First-principles data

| Crystal | System | Method | Remark | Mean length of the stretching bonds [Å] |
|---|---|---|---|---|
| hydroxylated α-cristobalite SiO2(101) (single silanols, 4.9 OH/nm²) | band of the O-H stretch of hydrogen-bonded OH bonded to Si (mixed with the O-H stretch of weakly hydrogen-bonded OH bonded to Hf and Si; the lower in wavenumber of 2 such; one mode per cell) at the reacting site after the step O-HfCl3* + HCOOH → O-HfCl2(O2CH)* + HCl (earlier: HfCl4 binds at O-H and loses Cl as HCl), in-plane cell area of 1.6 nm² | DFT (PBEsol) | another conformer than in r2SCAN+rVV10; the product may have lower forms | 0.990 |